Simulation summary

With ωB97X-D3(BJ), we obtain for the reaction of AlH(CH3)Cl with H2 to form AlH2Cl and CH4 in the gas phase a length of the newly formed Al–H bond in the first product of 1.57 Å, a MBO of the newly formed Al–H bond in product 1 of 0.95, a partial atomic charge (Hirshfeld) on Al in product 1 of 0.52 e, a H-C bond length in the second product (bond formed by the reaction) of 1.10 Å and a Mayer bond order of the new H-C bond in the second product of 1.00.